Formula, System, Method, Eckart transmission coefficient for the highest-energy transition state at 100 °C, Eckart transmission coefficient for the highest-energy transition state at 200 °C, Eckart transmission coefficient for the highest-energy transition state at 300 °C, Eckart transmission coefficient for the highest-energy transition state at 400 °C
gas-phase ligand exchange Rh(EtCp)(cod) + Al(CH3)3 → Rh(CH3)(cod) + Al(EtCp)(CH3)2, "cod: 1,5-cyclooctadiene", ωB97M-V//ωB97X-D3(BJ), 1, 1, 1, 1
gas-phase protolysis SiH(N(CH3)2)3 + PH3 → CH3N(CH3)Si(N(CH3)2)(PH2)N(CH3)CH3 + H2, -, ωB97M-V//ωB97X-D3(BJ), 3.5, 2, 1.6, 1.4
gas-phase protolysis Rh(EtCp)(cod) + HI → Rh(cod)I + EtCpH, "EtCpH: 1-ethylcyclopentadiene, cod: 1,5-cyclooctadiene", ωB97M-V//ωB97X-D3(BJ), 1, 1, 1, 1
gas-phase abstraction Ir(acac)3 + CH3 → Ir(CH3C(O)CHC(CH2)O)(acac)2 + CH4, acac: acetylacetonate, ωB97M-V//ωB97X-D3(BJ), 8.4, 3.5, 2.3, 1.8
HfI₄ + CH₃CH₂OH → Hf(CH₃CH₂O)I₃ + HI (gas-phase protonolysis), -, ωB97M-V//ωB97X-D3(BJ), 1, 1, 1, 1